crystal & symmetry & case & theory & remark & result \\
\hline
Co & Fm-3m & N-O pair (interstitial N and interstitial O), 108-site supercell, 4.30 Å apart, sharing no host neighbours, N beside 6 Co, O beside 6 Co & RPBE on rescaled r2SCAN geometries & not checked against measurements & E$_b$ (positive if bound) -0.020 eV \\
Mo & Im-3m & C-P pair (interstitial C and P on Mo's site), 108-site supercell, 2.76 Å apart, sharing no host neighbours, C beside 5 Mo & r2SCAN & not checked against measurements; the interaction reaches far, so further shells and periodic images may matter & E$_b$ (positive if bound) -0.514 eV \\
one C atom on free-standing graphene with a single C vacancy whose 3 rim atoms are replaced by N & - & - & r2SCAN+rVV10 & barely checked against measurements & E$_b$ (most stable site, vs. free atom, positive when bound) 7.38 eV; deepest-site energy with respect to the adsorbed atom on the undefected layer -6.38 eV \\
isolated Cd atom on substrate-free 1T-HfSe$_2$ single layer with a cross-layer Se vacancy pair on nearest-neighbour top and bottom sites & - & - & rev-vdW-DF2 on r2SCAN+rVV10 geometries & the same calculation in r2SCAN+rVV10 missed its lab check; the empty opening is metastable & E$_b$ at the lowest-energy site, relative to the free atom (positive = bound) 1.07 eV; energy of the transition state for crossing the sheet, with the free atom as zero 0.12 eV; energy change from an adatom on the pristine sheet to the most stable site -0.89 eV; saddle-point energy for permeation through the sheet, relative to an adatom on the pristine sheet 0.30 eV \\
Al & Fm-3m & Cu-Ti pair (Cu on Al's site and Ti on Al's site), 108-site supercell & PBEsol on rescaled r2SCAN geometries & the same calculation in r2SCAN missed its lab check on indium's pairs in Cu and Ag; may not be converged with the k-mesh & E$_b$ of the most stable configuration found (E$_b$ > 0 for attraction) 0.034 eV \\
single Y adatom on suspended monolayer 1H (trigonal prismatic) MoS$_2$ with one Mo site occupied by Re & - & - & HSE06+rVV10 on r2SCAN+rVV10 geometries & the same calculation in r2SCAN+rVV10 missed its lab check; a lower state that displaces an atom of the sheet isn't counted & E$_b$ at the lowest-energy site, relative to the free atom (positive = bound) 3.39 eV; energy change from an adatom on the pristine sheet to the most stable site -0.80 eV \\
NiSi & Pnma & Pt-O pair (Pt on Ni's site and O off-centre on a vacant Ni site), MnP type structure, 96-site supercell, 3.63 Å apart, on lattice sites 2.69 Å apart, sharing no host neighbours, O beside 3 Si & PBEsol on rescaled r2SCAN geometries & not checked against measurements; may include binding to the vacancy beside O; the interaction reaches far, so further shells and periodic images may matter & E$_b$ (positive if bound) 0.078 eV \\
one S atom on unsupported pristine monolayer MoS$_2$ in the 1H phase & - & - & r2SCAN+rVV10 & barely checked against measurements & E$_b$ (most stable site, vs. free atom, positive when bound) 2.00 eV \\
one Pb atom on free-standing monolayer h-BN with a four-atom hole (one N and its three neighbours) whose 6 rim atoms are replaced by O & - & - & RPBE on r2SCAN+rVV10 geometries & the same calculation in r2SCAN+rVV10 missed its lab check & E$_b$ at the lowest-energy site, relative to the free atom (positive = bound) 0.06 eV; energy of the transition state for crossing the sheet, with the free atom as zero 1.54 eV; energy change from an adatom on the pristine sheet to the most stable site -0.04 eV; saddle-point energy for permeation through the sheet, relative to an adatom on the pristine sheet 1.55 eV \\
cubic NiAl & Pm$\bar{3}$m & Ti_Al–O_Ni pair with O off-center, CsCl type structure, 108-site supercell & RPBE on rescaled r2SCAN geometries & not checked against measurements; may include binding to the vacancy beside O & E$_b$ of the most stable configuration found (E$_b$ > 0 for attraction) 0.492 eV \\
cubic RuAl & Pm$\bar{3}$m & substitutional-interstitial Cu-C pair (Cu on the Ru site), CsCl type structure, 108-site supercell, 3.73 Å apart, sharing 1 host neighbour, C beside 2 Al and 4 Ru & RPBE on rescaled r2SCAN geometries & not checked against measurements & E$_b$ (positive if bound) -0.138 eV \\
one S atom on suspended graphene with a hexavacancy whose 6 rim carbons are each passivated by one F & - & - & rev-vdW-DF2 on r2SCAN+rVV10 geometries & barely checked against measurements & E$_b$ (most stable site, vs. free atom, positive when bound) 1.45 eV; deepest-site energy with respect to the adsorbed atom on the undefected layer -0.61 eV \\
hexagonal Ru & P6$_3$/mmc & interstitial B paired with interstitial O, 96-site supercell, 1.55 Å apart, sharing 3 host neighbours, B beside 6 Ru, O beside 4 Ru & PBEsol on rescaled r2SCAN geometries & not checked against measurements; may not be converged with the cell's size & E$_b$ (positive if bound) -1.154 eV \\
Nb adatom on free-standing 1L 1H-MoSe$_2$ with a MoSe6 nanopore (one Mo and all six Se bonded to it absent) & - & - & r2SCAN+rVV10 & this method missed its lab check; includes a lasting relaxation of the sheet; the empty opening is metastable & E$_b$ at the lowest-energy site, relative to the free atom (positive = bound) 8.36 eV; energy of the transition state for crossing the sheet, with the free atom as zero -7.58 eV; most favorable site energy measured from bulk niobium -1.60 eV; energy relative to bulk Nb at the transition state for passing through -0.82 eV; energy change from an adatom on the pristine sheet to the most stable site -6.17 eV; saddle-point energy for permeation through the sheet, relative to an adatom on the pristine sheet -5.38 eV \\
individual Ga atom on a free-standing 1H-WSe$_2$ membrane with a defect cut from its upper face by removing one W and three Se atoms bonded to it & - & - & RPBE on r2SCAN+rVV10 geometries & the same calculation in r2SCAN+rVV10 missed its lab check & E$_b$ at the lowest-energy site, relative to the free atom (positive = bound) 2.32 eV; energy of the transition state for crossing the sheet, with the free atom as zero -1.41 eV; energy change from an adatom on the pristine sheet to the most stable site -1.85 eV; saddle-point energy for permeation through the sheet, relative to an adatom on the pristine sheet -0.94 eV \\
one B atom on free-standing pristine monolayer 1H-WS2 & - & - & RPBE-D3(0) on r2SCAN+rVV10 geometries & barely checked against measurements; a lower state that displaces an atom of the sheet isn't counted & E$_b$ (most stable site, vs. free atom, positive when bound) 2.03 eV \\